Simulation summary

| Crystal | Symmetry | System | Functional | Calculated minimum direct energy gap [eV] |
|---|---|---|---|---|
| BiAlO<sub>3</sub> | No. 54 | - | DFT-PBEsol | 2.295 |
| BaPdO<sub>3</sub> (100) | No. 12 | 19.5 Å slab | DFT-HSE06 | 3.418 |